Calculated properties

Crystal; Case; Theory; Remark; Result
the reaction BHF2* → BHF* + F* on Ru(0001); -; harmonic transition-state theory on RPBE//rev-vdW-DF2; a reactant or product has no intact minimum; "200 °C forward rate constant, log10(k/s⁻¹) 5.1; 300 °C forward rate constant, log10(k/s⁻¹) 6.4; 400 °C forward rate constant, log10(k/s⁻¹) 7.3; log10 of the reaction probability per incident gas molecule at 300 °C -6.2"
the reaction CHNH2* → NH2* + CH* on Si-terminated CoSi2(111); -; harmonic transition-state theory on optB88-vdW//rev-vdW-DF2; the same calculation in rev-vdW-DF2 missed its lab check on barriers; "200 °C forward rate constant, log10(k/s⁻¹) 5.5; 300 °C forward rate constant, log10(k/s⁻¹) 6.9; 400 °C forward rate constant, log10(k/s⁻¹) 7.9; log10 k_b (s⁻¹ per site, unit coverages) at 300 °C 5.3"
CH3NC(CH3)NCH2(ads) → CH3NC(CH3)NCH(ads) + H(ads) on the Rh(111) surface; -; harmonic transition-state theory on rev-vdW-DF2; this method missed its lab check on barriers; "200 °C forward rate constant, log10(k/s⁻¹) 7.5; 300 °C forward rate constant, log10(k/s⁻¹) 8.5; 400 °C forward rate constant, log10(k/s⁻¹) 9.2; log10 k_b (s⁻¹ per site, unit coverages) at 300 °C 7.2; log10 of the reaction probability per incident gas molecule at 300 °C 0.0"
CHC(C)OH(ads) → CHC(C)O(ads) + H(ads) on the Ir(211) surface; -; harmonic transition-state theory on r²SCAN+rVV10//rev-vdW-DF2; the same calculation in rev-vdW-DF2 missed its lab check on barriers; "200 °C forward rate constant, log10(k/s⁻¹) 6.0; 300 °C forward rate constant, log10(k/s⁻¹) 7.2; 400 °C forward rate constant, log10(k/s⁻¹) 8.1; log10 k_b (s⁻¹ per site, unit coverages) at 300 °C 4.8"
Mo(N(CH3)2)4* → Mo(CH3NCH2)(N(CH3)2)3* + H* on B-precovered Mo(110) (24.0 B/nm²); periodic surface cell of 1.75 square nanometres; harmonic transition-state theory on optB88-vdW//rev-vdW-DF2; "the same calculation in rev-vdW-DF2 missed its lab check on clean surfaces' barriers; the search may have missed a lower arrangement of the layer"; "200 °C forward rate constant, log10(k/s⁻¹) 4.3; 300 °C forward rate constant, log10(k/s⁻¹) 5.8; 400 °C forward rate constant, log10(k/s⁻¹) 6.9; log10 k_b (s⁻¹ per site, unit coverages) at 300 °C -4.4; log10 of the reaction probability per incident gas molecule at 300 °C 0.0"
elementary step Ti(CH3CH(CH3)O)(NH2)* + H* → Ti(NH2)* + CH3CH(CH3)OH* over TiN(100) with mixed N/Ti termination; -; harmonic transition-state theory on RPBE//rev-vdW-DF2; -; "log10 of the forward rate coefficient in s⁻¹ per surface site at 200 °C, for unit coverages of the reactants -11.2; log10 of the forward rate coefficient in s⁻¹ per surface site at 300 °C, for unit coverages of the reactants -6.9; log10 of the forward rate coefficient in s⁻¹ per surface site at 400 °C, for unit coverages of the reactants -3.9; log10 k_b (s⁻¹ per site, unit coverages) at 300 °C 10.2"
*CHCHCHCHC → *CHCCHCHC + *H on theta-CuAl2(001) (Al-terminated); -; harmonic transition-state theory on RPBE//rev-vdW-DF2; -; "200 °C forward rate constant, log10(k/s⁻¹) 7.3; 300 °C forward rate constant, log10(k/s⁻¹) 8.4; 400 °C forward rate constant, log10(k/s⁻¹) 9.1; log10 k_b (s⁻¹ per site, unit coverages) at 300 °C 5.4"
the reaction SiHN(C(CH3)(NCH(CH3)2))(CH(CH3)2)* → SiN(C(CH3)(NCH(CH3)2))(CH(CH3)2)* + H* on Ni/Si-terminated NiSi(111); -; harmonic transition-state theory on rev-vdW-DF2; "this method missed its lab check on barriers; the surface itself rearranges"; "200 °C forward rate constant, log10(k/s⁻¹) 12.9; 300 °C forward rate constant, log10(k/s⁻¹) 12.9; 400 °C forward rate constant, log10(k/s⁻¹) 12.9; log10 k_b (s⁻¹ per site, unit coverages) at 300 °C 5.9"